First-principles data

monoclinic ordered RuAl₀.₅Ga₁.₅ (C2); WC (remark: doubtful: it includes the strain energy of another functional's geometry); ΔH_mix relative to RuAl₂ (Fddd) and RuGa₂ (Fddd) -6.974 meV per atom